crystal & symmetry & theory & formation energy [eV/atom] & experiment \\
\hline
LaPt & Pnma & r2SCAN & -1.27 & LaPt (Cmcm): formation enthalpy -199 kJ/mol (298 K, high temperature calorimetry) \\
caesium auride oxide & P6$_3$/mmc & r²SCAN+rVV10 & -0.87 & - \\
YHgPb & P-62m & r2SCAN & -0.37 & - \\
Li$_2$Ge$_3$ON$_4$ & P2$_1$ & r²SCAN+rVV10 & -0.84 & - \\
Cs$_3$Pt$_2$Ge$_2$Br & F$\bar{4}$3m & r²SCAN+rVV10 & -0.57 & - \\
LiHgI & Cmcm & r²SCAN+rVV10 & -0.86 & - \\
CuGaI$_4$ & I$\bar{4}$ & r²SCAN+rVV10 & -0.45 & - \\
FrUTaO$_6$ & P2$_1$/m & PBEsol & -2.88 & - \\